DFT results

| formula | case | theory | remark | BE(Ir 4f7/2) relative to the Fermi edge with single-line experimental calibration [eV] | Ir 4f7/2 core-level shift with respect to the substrate line [eV] | initial-state term of ΔE_B(Ir 4f7/2) relative to the substrate line [eV] | Ir 4f7/2 core-level shift from the substrate line (final-state part only) [eV] |
|---|---|---|---|---|---|---|---|
| Ir(111), with a quarter layer of O in fcc hollows (2×2) | surface Ir atom (bonded to 9 Ir, and to F of the adsorbate; 1.2 Å below the adsorbate-free surface's top heavy atom; one of 2 alike) beside intact adsorbed TiF4, coverage 0.98 per nm² | r²SCAN ΔSCF on r²SCAN+rVV10 geometries | its lab check passed, but had no case like this; partly dissociated, with a bond stretched by over 18%; a bond of the surface opens | 60.59 | -0.21 | -0.22 | 0.01 |